Calculated properties

Ni2CuFe3Ge2 [No. 69]; PET-OMat-S (machine-learned potential); shear modulus (Hill average): 53.38 GPa; Young's modulus (Hill average): 142.1 GPa; Poisson's ratio (Hill average): 0.331; longitudinal speed of sound in a polycrystal: 4.949 km/s; transverse speed of sound in a polycrystal: 2.490 km/s; elastic Debye temperature: 364.1 K
AuGeAs2 [No. 12], pressurized to 5 GPa; r²SCAN-L; density of states within about 0.2 eV of the Fermi level: 0.341 states/eV per atom; mean Fermi velocity: 9.109 10⁵ m/s
In3Al2As3Sb2 [R3m], +1.5% biaxial strain in the (10-10) plane; HSE12s+SOC; computed band gap: 0.00 eV
fluorite-type lanthanum dihydride; r2SCAN meta-GGA; electron-phonon coupling constant λ: 0.258; electrons' mean free path at 300 K: 8.202 nm
AlGaN2 [No. 166], pressurized to 6 GPa; GGA-PBEsol (remark: without LO-TO splitting); highest zone-center phonon frequency: 776 cm⁻¹
PtRh2LuB [No. 123]; PBEsol+U; computed band gap: 0.00 eV
Ir3Ru3MoTa [No. 187]; PBEsol+DMFT; largest lasting moment of a d shell in the paramagnet: 0.083 μB; largest instantaneous moment of a d shell: 1.767 μB; mass enhancement of the quasiparticles: 1.099
ZnNaCsS2 [No. 15]; r2SCAN meta-GGA; computed band gap: 3.10 eV
HfV2C2 [R-3m]; HSE06 hybrid DFT (remark: without LO-TO splitting); highest zone-center phonon frequency: 653 cm⁻¹
Pb2GeSi7 [No. 44]; GGA-PBEsol; bulk modulus: 70 GPa
Pt4ZrMg2Ge [No. 123]; r²SCAN+SOC; density of states within about 0.2 eV of the Fermi level: 0.530 states/eV per atom
Cd4ZnSTe4 [Cm]; DFT-LDA (remark: doubtful: it includes the strain energy of another functional's geometry); formation energy: -0.40 eV per atom
palmierite-type Ba3Nb2O8 [R-3m]; evGW0@r²SCAN; computed band gap: 6.28 eV
CdZn3SeTe3 [Amm2], +1% biaxial strain in the (010) plane, other dimensions held; M08-HX; computed band gap: 4.15 eV
AlPtMoTi [No. 47]; r2SCAN meta-GGA; volume: 15.0 Å³ per atom
Eu2HfZrP4 [P2/m]; GGA-PBEsol (remark: not the ground state); formation energy: -1.44 eV per atom